compound; symmetry; system; method; remark; result
Sc5N4; R-3m; P_N center (site 1 of 2), 25% P substitution; DFT-LDA; -; DOS near EF (about ±0.4 eV) 0.382 states/eV per atom
LaBrI2; -; S substituting for Br in a sheet, 1 in 8; PBEsol+D3(BJ); -; "M_tot per cell 1 Bohr magnetons; largest on-site spin moment 0.665 Bohr magnetons"
magnesium metavanadate; C2/c; In_Mg center, 1 out of 4; r²SCAN; -; "cell parameter a 10.07 Å; unit-cell edge length b 9.075 Å; cell parameter along the c axis 5.801 Å; avg. dopant–NN distance (6 neighbors) 2.158 Å; ΔV_atom/V_atom 2.074 %"
Ta4SiSe8; F-43m; -; r²SCAN; -; DOS near EF (about ±0.4 eV) 0.576 states/eV per atom
B6P5N; P-62m; -; evGW0@r²SCAN; -; computed bandgap energy 1.02 eV
K4ThO4(010); C2/m; thickness t = 7.5 Å; HSEsol+SOC; -; computed bandgap energy 2.32 eV
9R-BaRuO3; R-3m; -; vdW-DF3-opt1; -; DOS near EF (about ±0.4 eV) 0.606 states/eV per atom
SnGe4S2Te3(11-20); R3m; thickness t = 8.1 Å; SOGGA; -; electron affinity (EA) 3.92 eV
ZrNi2Cu3; Cmmm; -; MACE-MPA-0 (machine-learned potential); -; V/N 13.5 Å³ per atom
marcasite-type osmium ditelluride(010); -; thickness t = 16.0 Å; r²SCAN; -; ionization potential 4.84 eV
Sr2CuO2ClI; I4mm; (100) surface, 4.0 Å film; HISS; -; computed bandgap energy 0.00 eV
MgZnSiO4; C2/m; In_Si center, 1 out of 4; HSE; -; "computed maximum bandgap in the neighbourhood of the Fermi energy 3.207 eV; computed energy gap between occupied and unoccupied states 0.588 eV; M_tot per cell 1 Bohr magnetons; largest on-site spin moment 0.355 Bohr magnetons"
MgZn4Te5; I-4m2; Cd_Zn center (site 1 of 2), 1 out of 12; GGA-PBEsol; -; substitutional energy 0.05 eV
Si5C; Cmc21; neutral V_C center, 60-atom cell, C-rich growth conditions; r²SCAN; -; defect formation energy 0.48 eV
TiRhCuSn; F-43m; Zr substituting for Ti, 1 in 8; TM; doubtful: it includes the strain energy of another functional's geometry; substitutional energy -0.25 eV
Ca2PtO4; Cmmm; neutral V_O center (5-fold site), 28-atom simulation cell; r²SCAN; -; max. displacement of host atoms 0.324 Å
ZrIrP; Pnma; (100) surface, 16.2 Å film; HSE; -; electron work function 4.61 eV
AgAl3(100); P4/nmm; thickness t = 5.7 Å; r²SCAN+D4; -; DOS near EF (about ±0.2 eV) 0.318 states/eV per atom
Mg2HgZn2Te5; Imm2; -; HSE; -; computed minimum direct band gap 1.772 eV
Pt7Cu4; P-1; neutral Pt vacancy (site 2 of 4), 33-atom cell, Cu-rich; SevenNet-0 (machine-learned potential); -; defect formation energy 0.87 eV
CuC4N2H4Cl2; C2/m; sheet, 2-layer stack; HSE06+D3; -; largest on-site spin moment 0.661 Bohr magnetons
TiVZn4(110); P4/mmm; thickness t = 5.8 Å; GGA-PBEsol; -; DOS near EF (about ±0.2 eV) 0.867 states/eV per atom
InGa2AsSb2; P3m1; Ge_Ga center (site 2 of 4), 1 out of 12; MS1; -; computed energy gap between occupied and unoccupied states 0.000 eV
Ca2Pd4CuAs3; P-4m2; neutral V_Pd center (site 1 of 3), 30-atom simulation cell; r²SCAN+SOC; -; DOS near EF (about ±0.4 eV) 0.472 states/eV per atom
ZrAgZn2; Fm-3m; Al_Zn center, 1 out of 16; r²SCAN; -; substitutional energy 0.06 eV
IrAl2; Cmcm; -; MACE-MPA-0 (machine-learned potential); -; lowest zone-center optical phonon frequency (negative if imaginary) 67.24 cm^-1
Sr2AgO2Br(11-20); R-3m; thickness t = 6.0 Å; HSE; -; surface energy γ 0.62 J/m2
Mo3RuIrPt; Amm2; neutral Ru_Pt center (site 1 of 2), 36-atom cell, chemical potentials of the pure elements; N12; doubtful: it includes the strain energy of another functional's geometry; defect formation energy 0.38 eV
Fe2PtNiN; P4/mmm; Cd_Ni center, 1 out of 6; r²SCAN; -; substitutional energy 1.66 eV
Bi5Se8; F-43m; (001) surface, 17.9 Å film; r²SCAN; -; surface energy γ 0.15 J/m2
Cd2ZnSeTe2; P3m1; Sb_Se center (next to 3 Cd and 1 Zn), 1 out of 6; r²SCAN; doubtful: the moment doesn't fit the electron count, so bands are partly filled on this k-mesh; "M_tot per cell 0.555 Bohr magnetons; largest on-site spin moment 0.099 Bohr magnetons"
tin(IV) oxide; -; In_Sn center in a sheet, 1 out of 12; GGA-PBEsol; -; "M_tot per cell 1 Bohr magnetons; largest on-site spin moment 0.081 Bohr magnetons"